DFT results

monoclinic HfO2 in P21/c, Si on Hf's site next to interstitial Li; PBE0 (remark: some electrons of Si_Hf(-2) may be the host's own); binding energy (positive if they attract) (Si_Hf(-2) + Li_i(+1) → Si_Hf–Li_i(-1)) 1.67 eV